First-principles data

Ca3Cd4 [Immm] was studied in HSE06 hybrid DFT, where its electronic DOS in a window of about ±0.4 eV centered on the Fermi energy equals 0.568 states/eV per atom, its VRH shear modulus G equals 18.26 GPa, its polycrystalline Young's modulus (Hill) equals 45.89 GPa, its maximum phonon frequency at Γ (simulation cell) equals 168.2 cm^-1, its Poisson's ratio from the Hill-averaged bulk and shear moduli equals 0.257 and its longitudinal acoustic velocity (polycrystalline average) equals 3.462 km s⁻¹.
BaCaCuBiO$_{5}$ [P4mm] was studied in SCAN+rVV10 (remark: doubtful), where its electronic DOS in a window of about ±0.4 eV centered on the Fermi energy equals 0.199 states/eV per atom.